Computed values

gas-phase dissociative ionization e⁻ + Rh(hfac)(CO) → Rh(CO) + hfac⁺ (rearranged) + 2 e⁻, hfac: hexafluoroacetylacetonato; ωB97M-V//ωB97X-D3(BJ) (remark: not checked against measurements); thermodynamic threshold energy at 0 K: 13.57 eV
AlH(Me-amd) adsorbed on Ni(111), Me-amd: N,N'-dimethylacetamidinate; RPBE//rev-vdW-DF2 (remark: the same calculation in rev-vdW-DF2 missed its lab check; some starts fell apart, so it may be short-lived); E_form using solid Al and CH4, NH3 and H2 gases as references: 4.68 eV
the gas-phase dissociative electron attachment e⁻ + AlMe2(SiCl3) → AlMe(SiCl3)⁻ + CH3; r²SCAN-D4//ωB97X-D3(BJ) (remark: not checked against measurements); thermodynamic threshold energy at 0 K: 1.24 eV
gas-phase dissociative ionization e⁻ + GaH3(NCMe) → GaH2(NCMe)⁺ + H + 2 e⁻, NCMe: acetonitrile; B2GP-PLYP-D3(BJ)//ωB97X-D3(BJ) (remark: not checked against measurements); thermodynamic threshold energy at 0 K: 8.70 eV
2×1-reconstructed Si(100) slab with both atoms of every dimer singly Cl-terminated, C atom (in C4H10Ga; bonded to 3 H and C; one of 2 alike) of reacted GaEt3 (split into C4H10ClGa (with Cl from the slab, with no bond to the surface) and C2H5 (on Si)), 0.85 nm⁻² coverage; HSE06 ΔSCF on r²SCAN+rVV10 geometries (remark: its lab check passed, but had no case like this; other products may be lower); C 1s core-level binding energy (CLBE, from the surface's pre-adsorption vacuum level, aligned to one measured peak): 289.54 eV
O2_i molecule in a-In-Ga-Zn-O at an In:Ga:Zn atomic ratio of 2:1:1, at a site beside a void where it rests at charge 0 as a triplet O2 molecule, with O bonded to no metal, and O bonded to Zn at 2.38 Å, In at 2.63 Å; HSE06 (relaxed in HSE06) (remark: a learned potential made the glass; not checked against measurements, and a related check on crystals missed; one site in one model); (0/2−) CTL below the CBM: 0.73 eV; (0/1−) CTL below the CBM: 0.61 eV; (1−/2−) CTL below the CBM: 0.85 eV
surface reaction Al(CH3CH(CH2)CH3)2(Me-amd)(ads) → Al(CH3CH(CH2)CH3)(Me-amd)(ads) + CH3CH(CH2)CH3(ads) on Al/Sc-terminated Al3Sc(111), Me-amd: N,N'-dimethylacetamidinate; harmonic transition-state theory on RPBE//rev-vdW-DF2 (remark: the reactant is unbound in this method, so this means little); base-10 logarithm of the forward reaction rate constant in s⁻¹ at 200 °C: 2.3; base-10 logarithm of the forward reaction rate constant in s⁻¹ at 300 °C: 4.0; base-10 logarithm of the forward reaction rate constant in s⁻¹ at 400 °C: 5.3
amorphous Ga-Zn oxide (Ga:Zn = 1:1), Ga atom (bonded to 4 O at 1.82 to 1.89 Å) (the 3rd highest in coupling of 3 such), defect-free, quenched sample 1; HSE06 on r²SCAN geometries (remark: such values missed their lab check; a learned potential made the glass); ⁷¹Ga NMR quadrupolar coupling parameter C_Q: -17.9 MHz
H at the Σ17 (410)[001] symmetric tilt grain boundary in fcc Cu, 1.26 solute atoms per nm²; RPBE (remark: the same calculation in r2SCAN missed its lab check); segregation energy at the most stable site, relative to the most stable site in bulk Cu (negative = bound): -0.22 eV
gaseous ZrCl4(NHMe2), name: tetrachloro(dimethylamine)zirconium; PBE0-D3(BJ)//ωB97X-D3(BJ) (remark: not checked against measurements); vertical ionization energy: 10.41 eV; adiabatic ionisation potential (AIP) for forming the cation as weakly bound fragments: 8.68 eV; vertical EA: 0.78 eV; adiabatic electron affinity EA_ad: 1.20 eV; first VDE of the corresponding monoanion: 1.56 eV
gaseous Cu(nacnac)(NH3), name: ammine(N,N'-dimethyl-2,4-pentanediiminato)copper; B2GP-PLYP-D3(BJ)//ωB97X-D3(BJ) (remark: not checked against measurements; the ion is at best metastable); vertical electron detachment energy of the weakly bound anionic fragment complex: 0.26 eV
surface decomposition of AlH(CH3)2* to Al(CH3)2* + H* on the Al termination of Al3Ti(110); r²SCAN+rVV10//rev-vdW-DF2 (remark: the same calculation in rev-vdW-DF2 missed its lab check); barrier height from the adsorbed reactant to the transition state: 0.47 eV; E_TS − E(gas-phase reactant): -1.23 eV
reaction Ti(CH3)Cl3(g) + 7/6 Si3H8(g) → TiSi2(s) + 3/2 SiCl2(g) + 25/6 H2(g) + CH4(g); ωB97M-V with measured sublimation enthalpies and rev-vdW-DF2's formation energy of the solid (remark: this method missed its lab check); reaction enthalpy ΔH at T = 298 K: -0.49 eV
hydroxylated monoclinic HfO2(-111) with terminal and bridging OH densities of 2.3 and 2.3 nm⁻² respectively, band of the skeletal bend at Hf bonded to six O (mixed with the skeletal bend at Mo bonded to five C and O; skeletal bend at Hf bonded to seven O; one mode per cell) at the reacting site after the step Mo(CO)6 → Mo(CO)5* + CO, 1.3 nm² surface cell; r²SCAN+rVV10 (remark: the product may have lower forms; less sure, as it couples to atoms that were held); share of the assigned vibration in the band: 26 %
the gas-phase dissociative electron attachment e⁻ + Nb(O)Me3 → NbMe3 + O⁻; ωB97M-V//ωB97X-D3(BJ) (remark: not checked against measurements; unsure, as CCSD(T) disagrees); thermodynamic threshold energy at 0 K: 6.49 eV
beta-trisilicon tetranitride, Cr_Si, charge -2, spin 2, about Cs symmetry, nucleus: Cr with 4 N at 1.94 to 2.00 Å, part of the defect and with the most spin; DD-PBE0 on HSE06 geometries (remark: transition-metal guests' couplings missed their lab check; the orbital term is left out, and may be large); A_iso(⁵³Cr): 23.1 MHz; b(⁵³Cr) (hyperfine convention A∥ = a_iso + 2b): 5.19 MHz